DFT results

At the BLYP level, 2H-SiC [P63mc] (started as wurtzite) (remark: doubtful: it includes the strain energy of another functional's geometry) shows a ΔE (vs. R3m phase) of 4.45 meV atom⁻¹.